[DD-r²SCAN] theta-aluminum(III) oxide, magnesium at the aluminum position paired with the hydrogen interstitial, lowest-energy structure taken separately for each charge (remark: not checked against measurements): relaxation volume ΔV_rel of the +1 charge state, Fermi energy at the valence band edge = 8.1 Å^3, relaxation volume in charge state +1 with the Fermi level at the conduction band minimum = 15.3 Å^3
[DD-r²SCAN] cubic Sc2O3 (Ia-3), vacancy of Sc next to interstitial H, in its lowest form at each charge (remark: not checked against measurements): relaxation volume ΔV_rel of the -2 charge state, Fermi energy at the valence band edge = 5.0 Å^3, relaxation volume in charge state -2 with the Fermi level at the conduction band minimum = 2.4 Å^3, min. slope of formation energy vs. (001) biaxial tensile strain across orientational variants of the defect, q = -2, EF = VBM = -105 meV/%, upper bound over defect orientations of the formation energy change per unit tensile biaxial strain in the (001) plane, charge -2, Fermi level at VBM = -30 meV/%, strain derivative of the defect formation energy for uniaxial stress along [110] (tensile strain positive), charge state -2, EF at the VBM, minimum over defect orientations = -47 meV/%, max. dE_f/dε over orientations (uniaxial stress ∥ [110], tensile ε > 0, q = -2, EF = E_VBM) = 20 meV/%
[r²SCAN] Mo3Si (Pm-3n), interstitial H, another low site, H next to 3 Mo and 1 Si, 1.75 Å from the nearest ideal Si site (remark: rough, from a coarse k-mesh): trace of the relaxation volume tensor = 2.8 Å^3
[RPBE] C54 TiSi2 (Fddd), Sb on Ti's site (remark: not checked against measurements): trace of the relaxation volume tensor = 14.2 Å^3, slope of the defect formation energy versus biaxial strain in the (001) plane (tensile positive) = -116 meV/%, dE_f/dε (uniaxial stress ∥ [100], tensile ε > 0) = -18 meV/%
[r²SCAN] cubic nickel monoaluminide (NiAl) (Pm-3m, no. 221), migration of the bromine interstitial, highest TS for 3D diffusion, Br coordination: 2 Ni + 3 Al, off-lattice host Al (remark: rough, from a coarse k-mesh): trace of the relaxation volume tensor = 32.6 Å^3
[r²SCAN] zinc-blende GaP (F-43m), vacancy of P, in its lowest form at each charge (remark: not checked against measurements): relaxation volume ΔV_rel of the +3 charge state, Fermi energy at the valence band edge = 21.5 Å^3, relaxation volume in charge state +3 with the Fermi level at the conduction band minimum = 12.3 Å^3, formation energy shift per percent of tensile biaxial (001) strain, q = +3, at EF = EV = -135 meV/%, rate of change of formation energy with axial tensile strain, stress applied along [110] only, charge +3, electron chemical potential at the valence band maximum = -66 meV/%
[DD-r²SCAN] wurtzite beryllium monoxide, fluorine at the oxygen position paired with the hydrogen interstitial, lowest-energy structure taken separately for each charge (remark: not checked against measurements): relaxation volume ΔV_rel of the -2 charge state, Fermi energy at the valence band edge = 15.0 Å^3, relaxation volume in charge state -2 with the Fermi level at the conduction band minimum = -1.3 Å^3, formation energy shift per percent of tensile biaxial (001) strain, q = -2, at EF = EV = -284 meV/%, strain derivative of the defect formation energy for uniaxial stress along [100] (tensile strain positive), charge state -2, EF at the VBM, minimum over defect orientations = -110 meV/%, max. dE_f/dε over orientations (uniaxial stress ∥ [100], tensile ε > 0, q = -2, EF = E_VBM) = -100 meV/%
[r²SCAN] beta-Ga2O3 (C2/m), Pt on Ga's site, in its lowest form at each charge (remark: not checked against measurements): relaxation volume in charge state 0 = 6.4 Å^3
[HSE] gallium mononitride (GaN), silver interstitial, lowest-energy structure taken separately for each charge (remark: not checked against measurements): relaxation volume ΔV_rel of the +2 charge state, Fermi energy at the valence band edge = 20.5 Å^3, relaxation volume in charge state +2 with the Fermi level at the conduction band minimum = 32.7 Å^3, formation energy shift per percent of tensile biaxial (001) strain, q = +2, at EF = EV = -385 meV/%, strain derivative of the defect formation energy for uniaxial stress along [100] (tensile strain positive), charge state +2, EF at the VBM, minimum over defect orientations = -135 meV/%, max. dE_f/dε over orientations (uniaxial stress ∥ [100], tensile ε > 0, q = +2, EF = E_VBM) = -123 meV/%
[DD-r²SCAN] β-trisilicon tetranitride, carbon at the silicon position paired with a vacant nitrogen site, lowest-energy structure taken separately for each charge (remark: not checked against measurements): relaxation volume ΔV_rel of the +3 charge state, Fermi energy at the valence band edge = -1.9 Å^3, relaxation volume in charge state +3 with the Fermi level at the conduction band minimum = 4.9 Å^3, formation energy shift per percent of tensile biaxial (001) strain, q = +3, at EF = EV = -196 meV/%, strain derivative of the defect formation energy for uniaxial stress along [100] (tensile strain positive), charge state +3, EF at the VBM, minimum over defect orientations = -102 meV/%, max. dE_f/dε over orientations (uniaxial stress ∥ [100], tensile ε > 0, q = +3, EF = E_VBM) = 29 meV/%
[RPBE] platinum (Pt), substitutional indium (remark: the same calculation in PBEsol missed its lab check): trace of the relaxation volume tensor = 4.0 Å^3, slope of the defect formation energy versus biaxial strain in the (111) plane (tensile positive) = -43 meV/%, dE_f/dε (uniaxial stress ∥ [100], tensile ε > 0) = -10 meV/%
[r²SCAN (VASP)] cubic scandium trialuminide (Al3Sc) (Pm-3m, no. 221), Ta_Sc at the (111) CTB, reflection twin: V_rel (far from the fault) = -7.8 Å^3
[r²SCAN] 4H-SiC (P63mc), B on C's site next to N on C's site, in its lowest form at each charge (remark: not checked against measurements): relaxation volume ΔV_rel of the +1 charge state, Fermi energy at the valence band edge = 2.1 Å^3, relaxation volume in charge state +1 with the Fermi level at the conduction band minimum = 2.5 Å^3, formation energy shift per percent of tensile biaxial (001) strain, q = +1, at EF = EV = -57 meV/%, strain derivative of the defect formation energy for uniaxial stress along [100] (tensile strain positive), charge state +1, EF at the VBM, minimum over defect orientations = -51 meV/%, max. dE_f/dε over orientations (uniaxial stress ∥ [100], tensile ε > 0, q = +1, EF = E_VBM) = 34 meV/%
[HSE] elemental silicon (Si), substitutional scandium, lowest-energy structure taken separately for each charge: relaxation volume ΔV_rel of the -1 charge state, Fermi energy at the valence band edge = 15.3 Å^3, relaxation volume in charge state -1 with the Fermi level at the conduction band minimum = 18.1 Å^3, formation energy shift per percent of tensile biaxial (001) strain, q = -1, at EF = EV = -118 meV/%, rate of change of formation energy with axial tensile strain, stress applied along [110] only, charge -1, electron chemical potential at the valence band maximum = -55 meV/%
[r²SCAN] rock-salt tantalum(IV) carbide, magnesium at the tantalum position (remark: not checked against measurements): trace of the relaxation volume tensor = -0.3 Å^3, slope of the defect formation energy versus biaxial strain in the (001) plane (tensile positive) = 9 meV/%, dE_f/dε (uniaxial stress ∥ [100], tensile ε > 0) = 4 meV/%
[r²SCAN] Mo (Im-3m), Ru on Mo's site next to a vacancy of Mo, in the lowest form on its migration path (remark: a rival form or path lies close; the same calculation in PBEsol missed its lab check): trace of the relaxation volume tensor = -7.7 Å^3